Simulation summary

We ran PBEsol ΔSCF on r²SCAN geometries on a substitutional zinc impurity at the aluminum site in AlAs (charge -1, atom: As with 3 Al at 2.43 Å and 1 Zn at 2.46 Å, 2.5 Å from the defect) (remark: such values missed their lab check; one k-point can split like atoms by about 0.3 eV) and found that its core-level As 3d binding-energy shift (relative to the perfect crystal) is -0.58 eV.

We ran PBEsol ΔSCF on HSE06 geometries on an As atom (bonded to 3 Ga at 2.43 to 2.44 Å and 1 Al at 2.44 Å; 2.8 Å from the defect's centre; 5.0 Å into the Al0.25Ga0.75As from the interface) at interstitial H (charge -1; 4.8 Å into the Al0.25Ga0.75As from the interface) in a stack of pseudomorphic Al0.25Ga0.75As/GaAs(001) (remark: atoms' shifts narrowly missed their lab check; one small model of the interface; the alloy is an ordered stand-in; includes this model's interface dipole) and found that its core-level As 3d binding-energy shift (relative to the mean line inside the GaAs without the defect) is -0.41 eV, its initial-state part of the As 3d shift (relative to the mean line inside the GaAs without the defect) is -0.46 eV and its final-state (screening) part of the As 3d shift (relative to the mean line inside the GaAs without the defect) is 0.05 eV.